{"formula": "C16H14", "sg": "P21", "xc": "r2SCAN+rVV10", "formation energy [eV per atom]": 0.03}
{"formula": "Pd₂Te₃", "sg": "Pmmn", "xc": "r2SCAN+rVV10", "mean electron effective mass [electron masses]": 0.46}
{"formula": "Co₃Ta", "sg": "I4/mmm", "xc": "r2SCAN meta-GGA", "unscreened plasma energy of free electrons [eV]": 3.36, "least unscreened plasma energy over polarisations [eV]": 3.17, "lowest plasmon [eV]": 17.01, "sunlight absorbed by an opaque piece [%]": 41, "daylight through a 10 nm film [%]": 12, "width of hyperbolic range [eV]": 0.00}
{"formula": "ThMnBa₃S₆", "sg": "R3̄c", "xc": "r2SCAN+rVV10", "distance to the next valence band of its spin [eV]": 0.00}
{"formula": "CrK₂Cl₆", "sg": "Fm3̄m", "xc": "r2SCAN+U+rVV10", "formation energy [eV per atom]": -1.62}
{"formula": "PtSrGeSi₂", "sg": "I4mm", "xc": "r2SCAN meta-GGA", "elastic constant (C11) [GPa]": 159, "elastic constant (C12) [GPa]": 63.5, "elastic constant (C13) [GPa]": 66.6, "elastic constant (C33) [GPa]": 170, "elastic constant (C44) [GPa]": 57.0, "elastic constant (C66) [GPa]": 45.6}
{"formula": "Ag3Sc2SnSe6", "sg": "C2/m", "xc": "r2SCAN meta-GGA", "electrons per atom (filled shells, Ag 4d)": 9.9, "band centre from the Fermi level (filled shells, Ag 4d) [eV]": -3.73, "electrons per atom (filled shells, Sc 3d)": 1.6, "electrons per atom (filled shells, Sn 5s)": 1.6, "band centre from the Fermi level (filled shells, Sn 5s) [eV]": -6.42, "electrons per atom (filled shells, Sn 5p)": 1.9}
{"formula": "Sc₄ON", "sg": "Imma", "xc": "r2SCAN meta-GGA", "resistivity times mean free path along worst axis [×10⁻¹⁶ Ω m²]": 21.4, "spin polarisation of current [%]": 10}
{"formula": "Pt₂ScLa", "sg": "Amm2", "xc": "r2SCAN meta-GGA", "interband ε2 (3 eV)": 13, "interband ε2 (5 eV)": 9.7}
{"formula": "AgCuRh", "sg": "P4/nmm", "xc": "r2SCAN meta-GGA", "resistivity times mean free path along worst axis [×10⁻¹⁶ Ω m²]": 15.3}
{"formula": "PuCdBa₂S₅", "sg": "Cmc2₁", "xc": "r2SCAN+rVV10", "site moments (Pu) [μB]": 4.03}
{"formula": "VZnSrF₆", "sg": "P312", "xc": "r2SCAN+U", "nearest neighbours (Zn–F) [Å]": 2.03, "nearest neighbours (V–F) [Å]": 2.08, "nearest neighbours (Sr–F) [Å]": 2.44}